Compound & Symmetry & Theory & Magnetic moment [Bohr magnetons per atom] \\
\hline
rhombohedral BaLa$_2$P & R3m & r2SCAN+rVV10 & 0.00 \\